Computed values

cadmoselite (cadmium selenide), F in an interstitial position by DD-RSH-CAM → closest fluorine–selenium distance, charge state +1 1.78 angstrom, closest fluorine–cadmium distance, charge state -1 2.32 angstrom